We ran r²SCAN on the (100) surface of europium rhodium arsenide (EuRh2As2) [I4/mmm] (4.0 Å film) (remark: doubtful: it includes the strain energy of another functional's geometry) and found that its surface energy σ is 1.08 J/m2.
We ran PBE+U on a vanadium substitutional on rhenium in rhenium oxide (ReO3) [P6322] (under +1.5% of biaxial strain in the (0001) plane, 1 in 6) and found that its density of states N(E) averaged over approximately E_F ± 0.4 eV is 0.265 states/eV per atom.
We ran PBE+D3(BJ) on Sb substituting for Sn in TiSnS4 [P3m1] (1 in 4) (remark: doubtful: the moment doesn't fit the electron count, so bands are partly filled on this k-mesh) and found that its cell spin magnetic moment is 0.652 Bohr magnetons and its maximum site-projected spin moment is 0.087 Bohr magnetons.
When the (100) surface of ordered Hf0.5Ti0.5O2 [I-4m2] (7.8 Å film) is calculated with PBE, the valence band maximum below the vacuum level is 6.86 eV.
When titanium cobalt indium nitride (TiCo2InN) [P4/mmm] is calculated with HSE06, the maximum site-projected spin moment is 1.752 Bohr magnetons.
We ran r²SCAN on cesium tin lead bromide (Cs3SnPb2Br9) [P-3m1] and found that its average volume per atom is 41.1 Å3/atom.
We ran PET-MAD-S 1.6 (machine-learned potential) on Hf2Te2HF3 [Fmmm] and found that its speed of sound (shear waves, polycrystal) is 2.446 km/s and its Debye temperature Θ_D from the average sound velocity is 283.3 K.
We ran PBE on a neutral nitrogen-on-carbon antisite defect in Hf2ZrCN2 [Imm2] (30-atom cell) and found that its average displacement of first-nearest-neighbor atoms away from the defect site is 0.016 Å and its maximum host-atom displacement is 0.022 Å.
We ran PBEsol on the (11-20) surface of NaCoOTe [R3m] (9.8 Å film) (remark: doubtful: the cells may differ in a second way, such as a distortion that only some of them made, so their differences needn't come from the stated change) and found that its calculated band-gap energy is 0.15 eV.
We ran r²SCAN on the (001) surface of Al4GeO8 [C2/m] (22.9 Å film) and found that its EA is 4.39 eV.
When the (110) surface of hafnium titanium nitride (HfTi2N3) [I4/mmm] (6.5 Å film) is calculated with WC (remark: doubtful: it includes the strain energy of another functional's geometry), the surface energy σ is 1.60 J/m2.
When the (110) surface of niobium antimonide (NbSb2) [C2/m] (10.0 Å film) is calculated with PBEsol, the work function φ is 4.66 eV.